Au5AgGa (P4/mmm), neutral Au vacancy (12-fold site), 28-atom cell by DFT (LDA) => N(E) within ~0.4 eV of E_F 0.310 states/eV per atom